{"formula": "Si–N bond cleavage by HF together with H3O⁺ in the silicon nitride cluster model Si(NHSiH3)2F-NHSiH3 in aqueous solution", "case": "3 further explicit waters, etchant at 1 mol/L, its parts already together, an alternative to the lowest path found, associative path", "xc": "ωB97M-V/C-PCM//B3LYP-D4", "remark": "this method missed its lab check; the vibrations don't confirm a saddle; ωB97M-V's Si-N barriers are far below those from measured etch rates", "Gibbs energy barrier at 25 °C (largest rise from the reactants or any minimum reached first) [kJ/mol]": 46.2}
{"formula": "hydroxylated m-HfO2(001) slab carrying 7.6 bridging OH groups per square nanometre", "case": "reaction O-Zr(C5H5)(NMe2)2* + H2O → O-Zr(C5H5)(NMe2)(OH)* + HNMe2 (co-reactant's ligand exchange; following O-H* + ZrCp(NMe2)3 → O-Zr(C5H5)(NMe2)2* + HNMe2; the grafted Zr is bonded to two O and one OH of the surface), 1.06 nm² cell", "xc": "r2SCAN+rVV10", "zero-point correction to the activation barrier (from the adsorbed state) [eV]": -0.01, "zero-point correction to the transition-state energy (relative to the separated reactants) [eV]": 0.11, "zero-point correction to the adsorption energy before reaction [eV]": 0.12, "zero-point correction to the reaction energy (from the separated reactants to the separated products) [eV]": 0.06}
{"formula": "T-phase (P42/nmc) Hf0.5Zr0.5O2 (112) film with 8 layers of metal ions and vacuum on both sides", "case": "indexed on a 3.6 × 3.6 × 5.2 Å cell, Hf and Zr in alternate planes, with 5 H2O taken up on each face per 37 Å² cell", "xc": "r2SCAN+rVV10", "remark": "not checked against measurements; it may have no barrier to the lower form; some molecules are loosely bound and turn easily; sensitive to the arrangement of H; only metastable", "effective coordination number in cation layer 7 (counted from the face with the higher vacuum level)": 6.1, "effective coordination number in cation layer 8 (counted from the face with the higher vacuum level)": 6.4}
{"formula": "Li_Cu in a-Cu50Ta50", "case": "mean over sites", "xc": "PBEsol on r2SCAN geometries", "remark": "not checked against measurements; a learned potential made the glass; only 2 sites gave a value", "substitution energy (against bulk Li and bulk Cu) [eV]": 0.64}
{"formula": "beta-Ga2O3", "sg": "C2/m", "case": "Si incorporated on the Ga sublattice neighboring Zn incorporated on the Ga sublattice, charge +1, spin 1/2, on the Ga site with 4 O at a mean 1.84 Å and the Ga site with 4 O at a mean 1.84 Å, about C1 symmetry, nucleus: Si with 4 O at 1.63 to 1.66 Å, part of the defect, 4.72 Å from the atom with the most spin", "xc": "DD-PBE0 on HSE06 geometries", "net spin on the atom (in its Voronoi cell) [electrons]": 0.000}
{"formula": "Si–H bond scission by HF(aq) in the Si(SiH3)3–H cluster model of Si", "case": "4 further explicit waters, etchant at 1 mol/L, associative path", "xc": "ωB97M-V/SMD//B3LYP-D4", "remark": "this method missed its lab check", "gas-phase electronic part of the Gibbs energy barrier at 25 °C [kJ/mol]": 85.2, "continuum solvation part of the Gibbs energy barrier at 25 °C [kJ/mol]": -43.6, "zero-point part of the Gibbs energy barrier at 25 °C [kJ/mol]": -2.5, "thermal enthalpy part of the Gibbs energy barrier at 25 °C [kJ/mol]": 0.6, "entropic (-TΔS) part of the Gibbs energy barrier at 25 °C [kJ/mol]": 52.7}
{"formula": "P_Si point defect near the Al2O3/Si(001) interface", "case": "3.2 Å into the Si from interface 1, the upper (001) face of Si against Al2O3", "xc": "DFT-HSE06", "remark": "one site in one model; shallow levels aren't counted; includes a wider rearrangement of the stack", "stable charge across the gap of Si [e]": 1}
{"formula": "α-Al2O3", "sg": "R-3c", "case": "Ag in an interstitial position, charge 0, spin 1/2, about C3 symmetry", "xc": "DFT-HSE06", "remark": "this charge is never the stable one", "net spin on all the Ag atoms [electrons]": 0.18, "net spin on all the Al atoms [electrons]": 0.35, "net spin on all the O atoms [electrons]": 0.47}
{"formula": "aluminum and phosphorus co-doped tetragonal-phase HfO2 (P42/nmc), at 9.38% and 9.38% of cation sites, respectively", "case": "stress-free, one quasi-random Hf26Al3P3O64 cell", "xc": "r2SCAN+rVV10", "remark": "the tetragonal cell is distorted, and is tetragonal only on average", "volume per cation site [Å³]": 32.50}
{"formula": "SiO2 layer on Si0.75Ge0.25(001) strained to match silicon in-plane", "case": "Si dangling bond (backed by two Si and one Ge, a model of the Pb1 centre) with added S near the interface, 1.0 Å into the Si0.75Ge0.25 from interface 1", "xc": "DFT-HSE06", "remark": "one site in one model; shallow levels aren't counted; a lower structure may be missing; the passivant also bonds to other atoms; its rebonding leaves an atom further out short of a bond; its depth differs with its charge", "stable charge with the Fermi level at the VBM of Si0.75Ge0.25 [e]": 1, "stable charge with the Fermi level at the CBM of Si0.75Ge0.25 [e]": -1}
{"formula": "the gas-phase silylation MoOF4 + Si2Cl6 → MoO(SiCl3)F3 + SiCl3F", "xc": "ωB97X-D3(BJ)", "Mo-F distance (reacting bond in the first reactant) [Å]": 1.84, "Mo-F Mayer bond order (reacting bond in the first reactant)": 0.90, "Hirshfeld charge on the Mo in the first reactant [e]": 1.13, "Si-Si distance (reacting bond in the second reactant) [Å]": 2.31, "Si-Si Mayer bond order (reacting bond in the second reactant)": 0.90, "Hirshfeld charge on the Si at the reaction site in the second reactant [e]": 0.24}
{"formula": "amorphous indium gallium zinc oxide with an atomic ratio of In:Ga:Zn = 2:1:2", "case": "O atom (bonded to 2 In and 1 Zn; 3.15 Å from the defect) at an O vacancy holding one H (charge -1; as H on metal; the missing O was bonded to 1 In, 1 Ga and 1 Zn; nearest metals Ga at 1.8 Å, Zn at 1.9 Å, Zn at 2.5 Å, In at 2.7 Å and Ga at 3.6 Å)", "xc": "DFT-r2SCAN", "remark": "not checked against measurements; a learned potential made the glass; it may ionize in a larger cell; metals trap two of the electrons, and in HSE06 such forms are almost never as stable as charge +1; without the cell's charged background, about 0.2 eV higher per unit of positive charge; with the core hole its sign may differ", "initial-state O 1s binding-energy shift (relative to its element's mean in the defect-free film) [eV]": -0.46, "initial-state O 1s binding-energy shift (relative to the same atom without the defect) [eV]": -0.16}
{"formula": "amorphous In-Ga oxide (In:Ga = 3:1)", "case": "O atom (bonded to 3 In and 1 Ga; 3.78 Å from the defect) at an O vacancy holding one H (charge -1; as H on metal; the missing O was bonded to 3 In and 1 Ga; nearest metals In at 1.9 Å, In at 2.0 Å, Ga at 2.1 Å, In at 2.7 Å and Ga at 3.7 Å)", "xc": "DFT-r2SCAN", "remark": "such values missed their lab check; a learned potential made the glass; it may ionize in a larger cell; metals trap two of the electrons, and in HSE06 such forms are almost never as stable as charge +1", "quadrupole coupling C_Q of ¹⁷O [MHz]": -2.07, "field-gradient asymmetry η": 0.08}
{"formula": "rutile SnO2", "sg": "P42/mnm", "case": "Co on Sn's site, net spin 1 μB at charge 0 and 2 μB at charge -1, in a metastable form at charge -1", "xc": "HISS + one-dimensional multiphonon theory with HSE06 coupling", "remark": "a lower electronic state was found; other routes probably dominate; such values missed their lab check badly, and real capture can be far faster", "direct multiphonon capture cross-section at 300 K (hole capture at charge -1) [cm²]": 2.3e-19}
{"formula": "Si-H bond oxidation by H2O2 with NH3 in aqueous solution, Si(GeH3)3-H cluster model of SiGe", "case": "3 further explicit waters, etchant at 1 mol/L, its parts already together, multistep oxidation", "xc": "ωB97M-V/C-PCM//B3LYP-D4", "remark": "this method missed its lab check; probably too high, as this functional overestimates saddles with a long O-O bond", "Gibbs energy barrier at 25 °C (largest rise from the reactants or any minimum reached first) [kJ/mol]": 125.6, "log10 of the Eyring rate per bond in s⁻¹ (25 °C, 1 mol/L of preassociated etchant)": -9.2}
{"formula": "Be4(NO3)6O crystal", "case": "molecular crystal, space group Pa-3, 8 formula units per primitive cell", "xc": "rev-vdW-DF2", "remark": "this method missed its lab check on differences between like compounds; melting and decomposition are ignored; this functional's sublimation energies depend on the pseudopotentials", "log10 of the vapor pressure in Pa (25 °C)": -3.3, "log10 of the vapor pressure in Pa (75 °C)": -0.3, "log10 of the vapor pressure in Pa (125 °C)": 1.9, "log10 of the vapor pressure in Pa (175 °C)": 3.6, "sublimation temperature at a vapor pressure of 1 Torr [K]": 404}
{"formula": "cubic O3Y2", "case": "Ge incorporated on the Y sublattice, on the Y site with 6 O neighbours at a mean 2.28 Å, net spin 1 μB at charge -2 and 0 μB at charge -3", "xc": "HISS", "remark": "this method missed its lab check", "transition level above valence band (-2/-3) [eV]": 6.00, "transition level below conduction band (-2/-3) [eV]": 0.42}
{"formula": "diffusion of the interstitial F along the Σ5 (310)[001] symmetric tilt grain boundary in θ-CuAl2", "xc": "DFT-r2SCAN", "remark": "not checked against measurements", "segregation energy from the same defect in bulk CuAl2 (negative if bound) [eV]": -0.10}
{"formula": "α-cristobalite SiO2(101) with 2.4 OSiMe3 and 2.4 OH per nm²", "case": "band of the rock of CH3 bonded to Si (mixed with the antisymmetric Si-C stretch of CH3 bonded to Si; motion of the slab's own bonds; the 2nd highest in wavenumber of 3 such; 5 modes per cell) at the reacting site after the step O-H* + HfCl4 → O-HfCl3* + HCl, 1.6 nm² cell", "xc": "DFT-PBEsol", "remark": "not checked against measurements; one of several forms of this termination; the product may have lower forms; less sure, as it couples to atoms that were held", "infrared intensity (per cell, field normal to the surface) [km/mol]": 42}
{"formula": "c-Si", "case": "substitutional As atom neighboring a native Si interstitial, net spin 1 μB at charge +2 and 0 μB at charge +1, in a metastable form at charge +1", "xc": "DFT-HSE06", "remark": "one charge is never the lowest (negative U); it has rearranged away from the named sites; the pair isn't bound at some charges", "transition level above valence band (+2/+1) [eV]": 0.39, "transition level below conduction band (+2/+1) [eV]": 0.75}
{"formula": "mono-F-terminated Ge(111), one F per top-layer Ge", "case": "etch step (*Ge)3GeF + H2O(g) → (*Ge)3Ge(OH) + HF(g) (H2O replacing F), 1.25 nm² cell", "xc": "r2SCAN+rVV10", "Ge-O distance at the transition state (a bond that the reaction forms) [Å]": 1.97, "F-H distance at the transition state (a bond that the reaction forms) [Å]": 1.47, "O-H distance at the transition state (a bond that the reaction breaks) [Å]": 1.03, "Ge-F distance at the transition state (a bond that the reaction breaks) [Å]": 2.29, "lower bound on the transition state's imaginary frequency [cm-1]": 196}
{"formula": "Pca2_1 HfO2:La with 6.25% La on the cation sublattice and 1.56% compensating plus 3.12% uncompensated V_O on the O sublattice", "case": "stress-free, one quasi-random Hf30La2O61 cell, uniform polarization reversal through the tetragonal structure", "xc": "r2SCAN+rVV10", "remark": "an electronic state is unsure; the tetragonal structure is distorted", "volume per cation site (at the transition state) [Å³]": 33.86, "calculated band gap (at the transition state) [eV]": 1.1}
{"formula": "bare zinc-blende ZnS(110)", "case": "Cl atom (bonded to Mo; one of 2 alike) of intact adsorbed MoO2Cl2, coverage 0.82 per nm²", "xc": "HSE06 ΔSCF on r2SCAN+rVV10 geometries", "remark": "not checked against measurements; less sure, as electrons probably drifted into a level that the hole pulls down", "core-level Cl 2p3/2 binding-energy shift (relative to Cl bonded to Mo in gaseous MoO2Cl2) [eV]": -2.15}
{"formula": "clean InN(11-20)", "case": "reaction Ga(CH3)3(g) → Ga(CH3)2* + CH3* (dissociative adsorption; Ga(CH3)2 goes to the N atom and CH3 to the In atom) at two bonded surface atoms (bare In and bare N), 1.40 nm² cell", "xc": "transition-state theory on HSE06-D3(BJ)//r2SCAN+rVV10", "remark": "r2SCAN+rVV10 missed its lab check on barriers; a barrierless path may exist", "log10 of the rate constant of crossing the barrier in s⁻¹ (from the adsorbed state, 400 °C)": 12.1}
{"formula": "α-quartz GeO2", "sg": "P3121", "case": "Al on Ge's site next to F on O's site, charge -1, spin 1/2, about C1 symmetry, nucleus: F with 1 Al at 1.73 Å, part of the defect, 2.29 Å from the atom with the most spin", "xc": "PBEsol on HSE06 geometries", "remark": "this charge is never the stable one", "net spin on the atom (in its Voronoi cell) [electrons]": 0.113}
{"formula": "first intermediate in the aqueous cleavage of the Si-O bond of Si(OH)2F-OH by H3PO4 with H3O⁺", "case": "3 further explicit waters, etchant at 1 mol/L, its parts already together, associative path; at this point: adduct", "xc": "ωB97M-V/SMD//B3LYP-D4", "Si-O Wiberg bond order (bond to the leaving group)": 0.70, "intrinsic atomic orbital charge on the central Si [e]": 1.93, "intrinsic atomic orbital charge on the leaving O [e]": -0.87}
{"formula": "clean Ru(0001) single-crystal surface", "case": "ordered monolayer of the carboxylic acid C7HF5O2 (R-COOH → RCOO* + ½ H2, R = pentafluorophenyl), 2.65 molecules per nm², 1 per cell", "xc": "optB88-vdW on rev-vdW-DF2 geometries", "remark": "not checked against measurements", "reaction energy per molecule (from the uncoated surface and the gas, negative if favourable) [eV]": -1.87}
{"formula": "W at the Σ7 (321)[-111] symmetric tilt grain boundary in fcc Cu", "case": "substituting for Cu, 1.05 solute atoms per nm²", "xc": "LAK + Landauer transport", "remark": "the same calculation in r2SCAN missed its lab check on pure metals' clean boundaries; may not be converged", "specific resistance added to the clean boundary's [fΩ m²]": 0.242, "specific resistance [fΩ m²]": 0.405, "mean electron reflection probability [%]": 31.6, "Landauer conductance per area [×10¹⁵ S/m²]": 0.7813}
{"formula": "bare h-La2O3(0001)", "case": "surface O atom (bonded to 4 La; 0.6 Å below the adsorbate-free surface's top heavy atom) beside intact adsorbed pyridine, coverage 0.83 per nm²", "xc": "HSE06 ΔSCF on r2SCAN+rVV10 geometries", "remark": "its lab check passed, but had no case like this; the substrate's O line converged slowly; a little less sure, as it converged slowly", "core-level O 1s binding-energy shift (relative to the substrate's own line) [eV]": -0.15}
{"formula": "amorphous indium-gallium oxide (1:2 In:Ga)", "case": "Ga atom (with a share of the trapped electrons; neighbours O at 1.84, 1.84 and 1.99 Å; nearest metal In at 2.54 Å; 4.52 Å from the defect) at interstitial H (charge -1; as a hydroxyl; nearest metals Ga at 2.5 Å, In at 2.7 Å, Ga at 3.1 Å, In at 3.2 Å and Ga at 3.2 Å)", "xc": "LAK on r2SCAN geometries", "remark": "such values missed their lab check; a learned potential made the glass; the structure isn't a minimum in HSE06; metals trap two of the electrons, and in HSE06 such forms are almost never as stable as charge +1; includes a lasting rearrangement of the glass", "quadrupole coupling C_Q of ⁷¹Ga [MHz]": 30.5, "field-gradient asymmetry η": 0.84}
{"formula": "amorphous indium-gallium oxide (2:1 In:Ga)", "case": "O atom (neighbours In at 2.05 Å (which has 6 O), In at 2.08 Å (6 O), In at 2.10 Å (6 O)), defect-free, quenched sample 2, 1 eV broadening, energy scale calibrated to ZnO's measured peak", "xc": "LAK with a full core hole on r2SCAN geometries", "remark": "not checked against measurements; a learned potential made the glass", "peak cross-section of the O K-edge absorption (1st of 4 peaks) [Mb]": 0.77, "peak cross-section of the O K-edge absorption (2nd of 4 peaks) [Mb]": 0.75, "peak cross-section of the O K-edge absorption (3rd of 4 peaks) [Mb]": 0.74, "peak cross-section of the O K-edge absorption (4th of 4 peaks) [Mb]": 0.34}
{"formula": "clean Cu2O(111) slab", "case": "C atom (in C4H10AlO; bonded to 3 H and Al) of reacted AlMe2(OiPr) (split into C4H10AlO (on Cu and O) and CH3 (on O)), coverage 0.81 per nm²", "xc": "r2SCAN on r2SCAN+rVV10 geometries", "remark": "another termination may be more stable; the surface is metastable, as it has a lower form; includes a rearrangement of the slab; other products may be lower", "Bader charge of C (ground state) [e]": -0.70, "Bader charge of C (with the core hole, counting its charge) [e]": -1.38, "adsorbate's gain of Bader electrons with the core hole (which overstates the charge transfer)": 0.11}